| Compound | Space group | Theory | Computed minimum direct energy gap [eV] |
|---|---|---|---|
| monoclinic AgC₂O₂ | P2₁/c, no. 14 | hybrid DFT (HSE06) | 2.86 |